DFT results

tetragonal BaSr2AlO (P4/mmm) by r2SCAN-L => electronic DOS in a window of about ±0.4 eV centered on the Fermi energy 0.700 states/eV per atom